Computed values

DFT-PBEsol predicts that Co2TiSi6 (P-3m1) has an average volume per atom of 14 Å³/atom.